DFT results

Al₅CrY (P4/mmm) by DFT-r2SCAN => position of the reflectivity dip 500 nm, reflectivity at the bottom of the spectral dip 49 %
Bi₂SnCd (Fm-3m) by r²SCAN+rVV10 => position of the reflectivity dip 690 nm, reflectivity at the bottom of the spectral dip 60 %
Co₂SrSb₂ (I4/mmm) by DFT-r2SCAN => position of the reflectivity dip 410 nm, reflectivity at the bottom of the spectral dip 32 %
Pd₃MoHf₄ (P4/mmm) by DFT-r2SCAN => position of the reflectivity dip 440 nm, reflectivity at the bottom of the spectral dip 34 %
NiAs-type BeTe (P6₃/mmc) by DFT-r2SCAN => position of the reflectivity dip 420 nm, reflectivity at the bottom of the spectral dip 41 %
NaZnSb (P4/nmm) by DFT-r2SCAN => position of the reflectivity dip 420 nm, reflectivity at the bottom of the spectral dip 45 %
Cu₄NiZr (F-43m) by DFT-r2SCAN => position of the reflectivity dip 490 nm, reflectivity at the bottom of the spectral dip 42 %
SnGa₃Mg₃ (Cmmm) by DFT-r2SCAN => position of the reflectivity dip 440 nm, reflectivity at the bottom of the spectral dip 64 %
Mo₁₀Si₅P (I422) by DFT-r2SCAN => position of the reflectivity dip 540 nm, reflectivity at the bottom of the spectral dip 53 %
AgLa₂ (I4/mcm) by DFT-r2SCAN => position of the reflectivity dip 600 nm, reflectivity at the bottom of the spectral dip 68 %
NbAuBi (I4/mmm) by DFT-r2SCAN => position of the reflectivity dip 620 nm, reflectivity at the bottom of the spectral dip 48 %
CaPdBN (P4/nmm) by DFT-r2SCAN => position of the reflectivity dip 510 nm, reflectivity at the bottom of the spectral dip 30 %